Computed values

Task: estimate the HISS result for interstitial hydrogen close to the interface of Al₂O₃ with the (0001) face of 4H-SiC (Al₂O₃/4H-SiC(0001̄) C-face interface 2, 2.4 Å into the amorphous Al₂O₃, neighbours 1 O at q = +1 and 2 Al at q = -1) (remark: one site in one model; one charge is only metastable; the H stays a proton, with its electrons on the stack's own atoms; its depth differs with its charge; the same calculation in HSE06 missed its lab check).
Answer: +1/0 CTL referenced to the 4H-SiC VBM 4.33 eV and 0/-1 CTL referenced to the 4H-SiC VBM -0.01 eV

Q: What does r2SCAN meta-GGA give for interstitial O near the interface of SiO2 on 4H-SiC(1-100) (0.0 Å into the 4H-SiC from interface 2, bonded to 2 Si at charge +1, bonded to 2 Si at charge -2) (remark: one site in one model; the defect moves or rebonds away from this site; the same calculation in HSE06 missed its lab check)?
A: The 0/-2 CTL referenced to the 4H-SiC VBM is 2.19 eV.